formula, space group, case, theory, remark, ballistic conductance relative to the clean film along the same crystal direction
NiAl, No. 221, "freestanding 0.72-nm-thick (100)-oriented thin film, 5 atomic planes, Al termination on each side, ordered O adsorption on the top surface at 6.1 atoms nm⁻², [011] transport at 300 K", r2SCAN, not checked against measurements; for the clean film: a slightly lower magnetic state may exist, 0.726